Formula, Symmetry, Case, Functional, Remark, Result
CH3CH2CH2CH2 on the Al/Cu-terminated (101) facet of the θ phase of CuAl2, -, -, r²SCAN+rVV10//rev-vdW-DF2, the same calculation in rev-vdW-DF2 missed its lab check, formation energy with CH4(g) and H2(g) as reference states 2.23 eV
Ru(CH3C(O)CHC(CH2)O)(acac)(CO)2 adsorbed on Al/Ru-terminated RuAl(110), -, acac: acetylacetonate, r²SCAN+rVV10//rev-vdW-DF2, the same calculation in rev-vdW-DF2 missed its lab check; the slab's lower magnetic state isn't used, "E_f (vs. Ru(s), CH4(g), H2O(g), H2(g)) 11.95 eV"
oxygen vacancy near the interface of germanium (001) with HfO2, -, "3.5 Å into the amorphous HfO2 from interface 2, the lower (001) face of Ge against HfO2, at a site bonded to 3 Hf, Fermi level at the VBM of Ge, against O2 molecules", HSE06 hybrid DFT, one site in one model; the defect moves or rebonds away from this site; not checked against measurements, formation energy of the defect with charge q = 0 3.24 eV
Al(CH3CH(CH2)CH3)3F adsorbed on Al-terminated D023-ZrAl3(110), -, -, optB88-vdW//rev-vdW-DF2, the same calculation in rev-vdW-DF2 missed its lab check, "E_f (vs. Al(s), CH4(g), HF(g), H2(g)) 3.80 eV"
CH3CH(CH3)NC(CH)NCH(CH3)CH3 adsorbed on Co/Si-terminated CoSi2(110), -, -, r²SCAN+rVV10//rev-vdW-DF2, the same calculation in rev-vdW-DF2 missed its lab check, "formation energy referenced to gas-phase CH4, NH3 and H2 6.51 eV"
HCOO adsorbate on Rh(111) precovered with ethylcyclopentadienyl at an areal density of 1.9 nm⁻², -, 1.57 nm² surface supercell, r²SCAN+rVV10//rev-vdW-DF2, the same calculation in rev-vdW-DF2 missed its lab check on clean surfaces; the slab's lower magnetic state isn't used, "formation energy referenced to gas-phase H2O, CH4 and H2 1.14 eV"
Ni-terminated δ-Ni2Si(100) (axes b < a < c) precovered with 2.9 PF3 per nm² with adsorbed atomic H, -, 1.05 nm² surface supercell, rev-vdW-DF2, this method missed its lab check on clean surfaces, "energy of formation from H2(g) -0.32 eV; change in adsorbate binding energy from the clean surface (positive = weakened, negative = strengthened) -0.05 eV"
interstitial O atom near the interface of a SiO2 layer on Si(110), -, "0.5 Å into the Si from interface 2, bonded to 2 Si at charge 0, Fermi level at the VBM of Si, against O2 molecules", HSE06 hybrid DFT, one site in one model; not checked against measurements, formation energy of the defect with charge q = 0 -3.16 eV
"SiF3 adsorbed on CsCl-type RuSi(110), Ru/Si termination, F precoverage 12.3 nm⁻²", -, 0.97 nm² surface supercell, optB88-vdW//rev-vdW-DF2, the same calculation in rev-vdW-DF2 missed its lab check on clean surfaces; the surface itself rearranges; the layer rearranges into a lower form than its reference; an adsorbed state may be short-lived; the layer has a lower arrangement that the search missed; may include a further rebuilding of the surface, "formation energy referenced to gas-phase HF, SiH4 and H2 -3.99 eV"
interstitial H near the interface of amorphous Al2O3 on amorphous SiO2, -, "1.5 Å into the amorphous Al2O3 from interface 1, bonded to 1 O at charge +1, bonded to 2 Al at charge -1, Fermi level at the VBM of amorphous Al2O3, against H2 molecules", HISS, "one site in one model; the H stays a proton, with its electrons on the stack's own atoms; not checked against measurements", formation energy of the defect with charge q = 0 2.39 eV
interstitial O near the interface of Al2O3 on Ga-terminated GaAs(001), -, "1.0 Å into the amorphous Al2O3 from interface 2, the lower cation-terminated (001) face of GaAs against Al2O3, bonded to 1 Al + 2 Ga at charge +2, bonded to 1 Al + 2 Ga at charge -2, Fermi level at the VBM of GaAs, against O2 molecules", HISS, one site in one model; the defect moves or rebonds away from this site; its depth differs with its charge; not checked against measurements, formation energy of the defect with charge q = +2 -2.23 eV
Ir(cod)Cp adsorbed on Ir(211) precovered with 1.6 (Cp) per nm², -, "1.82 nm² cell, cod: 1,5-cyclooctadiene", r²SCAN+rVV10//rev-vdW-DF2, the same calculation in rev-vdW-DF2 missed its lab check on clean surfaces, "formation energy (against Ir(cod)Cp(g)) -3.53 eV; change in adsorbate binding energy from the clean surface (positive = weakened, negative = strengthened) 1.06 eV"
interstitial O atom near the interface of a HfO2 layer on Si(001), -, "0.6 Å into the Si from interface 2, the lower (001) face of Si against HfO2, bonded to 2 Si at charge 0, bonded to 1 Hf + 1 Si at charge -2, Fermi level at the VBM of Si, against O2 molecules", r2SCAN meta-GGA, one site in one model; includes a wider rearrangement of the stack; its rebonding leaves an atom further out short of a bond; the defect moves or rebonds away from this site; its depth differs with its charge; not checked against measurements, formation energy of the defect with charge q = -1 -2.61 eV
OH adsorbed on Al/Rh-terminated RhAl(110) precovered with 6.9 Al(CH3) per nm², -, 1.01 nm² cell, optB88-vdW//rev-vdW-DF2, "the same calculation in rev-vdW-DF2 missed its lab check on clean surfaces; the surface itself rearranges; the layer rearranges into a higher form than its reference, and a lower one may exist; an adsorbed state may be short-lived", "formation energy with H2O(g) and H2(g) as reference states -0.21 eV; change in adsorbate binding energy from the clean surface (positive = weakened, negative = strengthened) 0.55 eV"
self-trapped holes (a peroxide at charge +2) in amorphous In-Zn oxide (In:Zn = 5:1), -, "on atoms within a few Å of a valence-band-top O site, original O–In bonds 2.16/2.16/2.25/2.49 Å, Fermi level at the conduction band minimum, vs the pristine film", HSE06 hybrid DFT, "a learned potential made the glass; not checked against measurements, and a related check on crystals missed; one site in one model", formation energy at charge +2 2.19 eV
Ni(CH2CHCH2)(CH2CHCH) adsorbed on Ni/Si-terminated NiSi(010) (axes b < a < c), -, -, optB88-vdW//rev-vdW-DF2, the same calculation in rev-vdW-DF2 missed its lab check, "E_f [reference phases: Ni(s), CH4(g), H2(g)] 4.25 eV"
SiHI2 adsorbed on Si-terminated tetragonal WSi2(112) precovered with 6.4 CH per nm², -, 1.24 nm² cell, r²SCAN+rVV10//rev-vdW-DF2, "the same calculation in rev-vdW-DF2 missed its lab check on clean surfaces; the surface itself rearranges; the layer rearranges into a higher form than its reference, and a lower one may exist", "formation energy referenced to gas-phase HI, SiH4 and H2 -2.34 eV"
O atom adsorbed on Mo(321) at an O precoverage of 18.9 nm⁻², -, 1.11 nm² surface supercell, RPBE//rev-vdW-DF2, "the same calculation in rev-vdW-DF2 missed its lab check on clean surfaces; the surface itself rearranges; the layer rearranges into a higher form than its reference, and a lower one may exist; an adsorbed state may be short-lived; the layer has a lower arrangement that the search missed; may include a further rebuilding of the surface", "formation energy with H2O(g) and H2(g) as reference states 1.22 eV; change in adsorbate binding energy from the clean surface (positive = weakened, negative = strengthened) 2.65 eV"
AlCl2 adsorbed on η2-CuAl(001) terminated by Al and Cu (axes b < c < a), -, -, RPBE//rev-vdW-DF2, the same calculation in rev-vdW-DF2 missed its lab check, "E_f [reference phases: Al(s), HCl(g), H2(g)] -2.53 eV"
"near-interface V_N, Si3N4 on the polar faces of Al0.25Ga0.75N", -, "5.9 Å into the Al0.25Ga0.75N from interface 2, the N face, (000-1), of Al0.25Ga0.75N against Si3N4, at a site bonded to 2 Al + 2 Ga, Fermi level at the VBM of Al0.25Ga0.75N, against N2 molecules", r2SCAN meta-GGA, one site in one model; not checked against measurements, formation energy of the defect with charge q = +1 2.42 eV; formation energy of the defect with charge q = 0 5.15 eV; formation energy of the defect with charge q = -1 8.21 eV
CH2C(CH2)N adsorbed on Al-terminated NiAl(100), -, -, rev-vdW-DF2, this method missed its lab check, "formation energy referenced to gas-phase CH4, NH3 and H2 0.67 eV"
adsorbed SiH3 on the silicon-terminated (111) surface of C54-phase TiSi2 already bearing 6.6 iodine adatoms per square nanometer, -, 1.36 nm² surface supercell, optB88-vdW//rev-vdW-DF2, the same calculation in rev-vdW-DF2 missed its lab check on clean surfaces; the surface itself rearranges, "formation energy with SiH4(g) and H2(g) as reference states 0.21 eV; change in adsorbate binding energy from the clean surface (positive = weakened, negative = strengthened) 0.55 eV"
F_O in amorphous In-Zn oxide (In:Zn = 1:1), -, "on O site, pre-defect bond distances 1.97 Å to Zn and 2.17/2.17/2.22 Å to In, EC − EF = 0, w.r.t. ½F2 and ½O2", DD-PBE0, a learned potential made the glass; not checked against measurements; one site in one model, formation energy at charge +1 -1.70 eV
single O vacancy near where Al2O3 meets the As-terminated (001) face of In0.5Ga0.5As, -, "3.6 Å into the amorphous Al2O3 from interface 2, the lower As-terminated (001) face of In0.5Ga0.5As against Al2O3, at a site bonded to 3 Al, Fermi level at the VBM of In0.5Ga0.5As, against O2 molecules", HSE06 hybrid DFT, one site in one model; includes a wider rearrangement of the stack; a lower structure may be missing; not checked against measurements, formation energy of the defect with charge q = +2 4.54 eV
N-on-O substitutional defect near the amorphous Al2O3/amorphous InGaZnO4 heterointerface, -, "0.4 Å into the amorphous Al2O3 from interface 2, at a site bonded to 2 Al + 2 In, Fermi level at the VBM of amorphous InGaZnO4, against N2 molecules and O2 molecules", r2SCAN meta-GGA, one site in one model; not checked against measurements, formation energy of the defect with charge q = 0 5.14 eV; formation energy of the defect with charge q = -1 6.09 eV
adsorbed H atom on the mixed Co–Si termination of CoSi(100) in the presence of preadsorbed I (5.1 atoms nm⁻²), -, 1.17 nm² surface supercell, RPBE//rev-vdW-DF2, the same calculation in rev-vdW-DF2 missed its lab check on clean surfaces; the search may have missed a lower arrangement of the layer, "energy of formation from H2(g) 0.00 eV; change in adsorbate binding energy from the clean surface (positive = weakened, negative = strengthened) 0.12 eV"
CH3O(ads) on CH2CHCHCH2-precovered Ru(0001) with a CH2CHCHCH2 areal density of 2.0 × 10^14 cm⁻², -, 1.02 nm² surface supercell, RPBE//rev-vdW-DF2, the same calculation in rev-vdW-DF2 missed its lab check on clean surfaces, "formation energy referenced to gas-phase CH4, H2O and H2 1.37 eV; change in adsorbate binding energy from the clean surface (positive = weakened, negative = strengthened) 0.19 eV"
interstitial F in amorphous In-Ga-Zn oxide (In:Ga:Zn = 2:3:1), -, "at a site where it rests at charge -1 as a fluoride ion, with F bonded to Ga at 1.96 Å, Zn at 2.04 Å, Fermi level at the conduction band minimum, against ½F2", HSE06 hybrid DFT, a learned potential made the glass; not checked against measurements; one site in one model; includes a lasting rearrangement of the glass, formation energy at charge -1 -2.68 eV
TiO(CH3CH(CH3)O)/TiN(100) (N/Ti termination), -, -, r²SCAN+rVV10//rev-vdW-DF2, the same calculation in rev-vdW-DF2 missed its lab check, "E_f (vs. Ti(s), CH4(g), H2O(g), H2(g)) -1.36 eV"
cyclo[C(CH3)(SiH)CHCHCHCH] adsorbed on Si-terminated ZrSi2(021) (axes c < a < b), -, -, r²SCAN+rVV10//rev-vdW-DF2, the same calculation in rev-vdW-DF2 missed its lab check, "formation energy referenced to gas-phase CH4, SiH4 and H2 5.97 eV"
OsAl, Pm-3m, "neutral Os vacancy, rich limits set by the pure elements or spontaneous vacancies, ignoring other compounds", optB86b-vdW on r²SCAN geometries, not checked against measurements, energy of formation at Os-rich chemical potentials 1.36 eV; energy of formation at Al-rich chemical potentials 0.63 eV
interstitial O in amorphous In-Ga oxide (In:Ga = 1:5), -, "at a site where it rests at charge 0 as a peroxide ion, with O bonded to Ga at 2.00 Å, Ga at 2.09 Å, and O bonded to Ga at 1.87 Å, Ga at 1.99 Å, Fermi level at the conduction band minimum, against ½O2", HSE06 (relaxed in HSE06), "a learned potential made the glass; not checked against measurements, and a related check on crystals missed; one site in one model", formation energy at charge -1 0.29 eV; formation energy at charge -2 -1.65 eV